Computed values

We ran HSE06-D3(BJ)//r2SCAN+rVV10 on the etch step (*Si)(*SiH)2SiH + HF(g) + HF(g) → (*Si)(*SiH)2SiF + HF(g) + H2(g) (HF replacing H, with a second HF as the proton's relay) on Si(110), with one H on each top Si atom (1.25 nm² cell) (remark: its k-points omit Γ, so the gap may be too wide) and found that its calculated gap of the thin slab with its surface states (before the step) is 2.51 eV, its highest occupied level of the slab (before the step, relative to vacuum) is -5.54 eV, its lowest unoccupied level of the slab (before the step, relative to vacuum) is -3.03 eV, its calculated gap of the thin slab with its surface states (at the transition state) is 2.45 eV, its calculated gap of the thin slab with its surface states (after the step, with any gaseous product gone) is 2.51 eV and its highest occupied level of the slab (after the step, with any gaseous product gone, relative to vacuum) is -5.69 eV. When a Ga atom (neighbours O at 1.77, 1.86 and 1.92 Å; H at 1.56 Å; nearest metal Ga at 2.94 Å; 1.56 Å from the defect) at an O vacancy holding two H (charge 0; as two H on metals; the missing O was bonded to 4 Ga; nearest metals Ga at 1.8 Å, Ga at 2.1 Å, Ga at 2.2 Å, Ga at 2.3 Å and Ga at 3.2 Å) in Ga2O3 in the amorphous phase is calculated with LAK on r2SCAN geometries (remark: such values missed their lab check; a learned potential made the glass), the quadrupole coupling C_Q of ⁷¹Ga is -24.9 MHz and the field-gradient asymmetry η is 0.40.